First-principles data

Calculations on B trapped at a vacancy of V in V2AlC (P63/mmc) with r²SCAN+rVV10 on rescaled r²SCAN geometries (remark: not checked against measurements) yield a log10 of the vacancies per host atom needed to trap half of the B (100 °C) of -25.2, a log10 of the vacancies per host atom needed to trap half of the B (400 °C) of -13.9 and a log10 of the vacancies per host atom needed to trap half of the B (800 °C) of -8.7.